Computed values

Formula & Space group & System & Theory & Result & experiment \\
\hline
bismuth manganite & Pnma & - & PBE & volume 12 Å³/atom & - \\
Be₂B₆N₇ & R3̄m & - & r2SCAN & magnetic moment 0.0 μB/atom & - \\
LiNaSi₃O₇ & C222₁ & - & r2SCAN & formation energy -2.8 eV/atom & - \\
CuCaBa & P2₁/m & - & r2SCAN & density 3.52 g/cm³; cohesive energy 2.70 eV/atom; states at Fermi level 0.95 per eV per atom & - \\
Cs3Mo2Cl9 & P-3m1 & bands: r2scan & constrained RPA (on r2SCAN's bands without spin) & repulsion U in the frontier d bands by constrained RPA 3.7 eV; Hund's coupling J in the frontier d bands by constrained RPA 0.31 eV; ratio U/W of the frontier d bands by constrained RPA 4.61; ratio of the cost of moving an electron between two ions to its orbitals' spread by hopping 4.58 & - \\
Ti₅Cu₁₃Se₁₆ & I4̄2m & - & r2SCAN+rVV10 & density 5.46 g/cm³; energy above competing phases 48 meV/atom; cohesive energy 4.21 eV/atom; states at Fermi level 0.06 per eV per atom & - \\
CrMnO₃ & Cc & - & r2SCAN+U & density 5.16 g/cm³ & - \\
In₂MgPo₄ & I4̄ & - & HSE06 & theoretical least direct gap 0.90 eV & - \\
nickel rhodite & Imma & - & r2SCAN & density 7.16 g/cm³; energy above competing phases 41 meV/atom; cohesive energy 4.77 eV/atom & - \\
IrRhTi₂ & I4/mmm & - & PBE & volume 15 Å³/atom & - \\
CuBa₂KO₃ & P4/mmm & - & PBE & volume 21 Å³/atom & - \\
nickel oxide & P6₃/mmc & - & r2SCAN+U & largest atomic moment 1.65 μB; magnetisation 0.00 T; lead of parallel spins over the best other order -86 meV per magnetic atom & NiO (Fm-3m): ordered moment 1.81 μB (for Ni, neutron diffraction) \\
AuLiS & P4₂/ncm & - & PBE & magnetic moment 0.0 μB/atom & - \\
FeCu₂GeTe₄ & I4̄2m & - & r2SCAN & theoretical band gap 0.0 eV & - \\
CuK₂IO₆ & P3̄m1 & - & r2SCAN & density 3.91 g/cm³; cohesive energy 3.30 eV/atom & - \\
Sr₂PO₃F₃ & Cc & - & HSE06 & theoretical band gap 7.0 eV & - \\